Ir2Pb2Tl (P-3m1) / GGA-PBEsol / volume: 21 Å3/atom
As3Ga2In (I-4m2), +2.4% biaxial strain in (001), no Poisson relaxation / GFN1-xTB (tight binding) / min. optical phonon freq. at Γ (imag. as negative): 43.17 cm^-1
zinc-blende gallium antimonide (F-43m), at a pressure of 4 GPa / PET-OMat-S+D3(BJ) (machine-learned potential) / incompressibility: 67 GPa [lab value: GaSb (zincblende, F-43m) at ambient pressure: bulk modulus = 56.3 GPa]
cubic RbPbI3 (Pm-3m) / PBEsol0 / calculated energy gap: 2.5 eV
HfGeSi2O8 (Imm2), at 20 GPa / AM05 / effective mass of electrons: 0.46 m_0
InN2Sc (P-6m2), under uniaxial strain of +1.2% in the [0001] direction / r2SCANh / calculated energy gap: 1.3 eV
GeSi7C8 (P3m1) / GGA-PBEsol / hole effective mass mh* harmonically averaged over directions: 0.628 m_0
rhodium silicide (RhSi) (P21/c), -0.5% isotropic strain within the (100) plane / GGA-PBE / distance from Si to its farthest first-shell neighbor: 2.813 angstrom / out-of-plane strain ε⊥ for the (100) orientation: 0.413 %